- fluorinated hexagonal (wurtzite) ZnO(10-10) with a surface F density of 11.9 nm⁻², surface O atom (bonded to H and 3 Zn; 1.7 Å below the adsorbate-free surface's top heavy atom) beside reacted HF (split into F (on Zn) and H (on O)), coverage 0.75 per nm²: r²SCAN ΔSCF on r²SCAN+rVV10 geometries (remark: its lab check passed, but had no case like this; the surface is metastable, as it has a lower form; other products may be lower) BE(O 1s) relative to E_vac of the surface prior to adsorption (single-line experimental calibration) 539.63 eV, O 1s chemical shift referenced to the substrate's own O 1s line 2.46 eV, initial-state contribution to the substrate-referenced oxygen 1s binding-energy shift 1.27 eV, relaxation contribution to the O 1s chemical shift with respect to the substrate peak 1.19 eV
- interstitial H near the interface of amorphous Al2O3 on ZnO(11-20), 0.8 Å into the ZnO from interface 1, bonded to 1 O at charge +1, bonded to 2 Zn at charge -1, Fermi level at the VBM of ZnO, against H2 molecules: HISS (remark: one site in one model; not converged with the cell's size; its depth differs with its charge; not checked against measurements) defect formation energy E_f for q = +1 -2.83 eV
- hexagonal GeO2, Si-on-Ge substitution paired with a Si-on-Ge substitution, charge 0, atom: Si with 4 O at 1.62 to 1.63 Å, part of the defect: HSE06 ΔSCF on r²SCAN geometries (remark: such values missed their lab check; the frozen core may make Si's shifts 10 to 20% too large) Si 2p core-level binding energy shift relative to substitutional Si on the Ge site in charge state 0 0.07 eV
- InP (F-43m), ordered alloy with Mn substituting for 1 of 8 In atoms, neutral In7MnP8 cell of symmetry F-43m, in tension along [111], other stresses relaxed: DFT (r2SCAN) ε_trans along [1-10] at ε_axial = +1% -0.3 %, ε_trans along [1-10] at ε_axial = +2.5% -0.6 %, ε_trans along [1-10] at ε_axial = +5% -1.2 %, ε_trans along [1-10] at ε_axial = +7.5% -1.8 %, ε_trans along [1-10] at ε_axial = +10% -2.2 %, ε_trans along [1-10] at ε_axial = +12.5% -2.5 %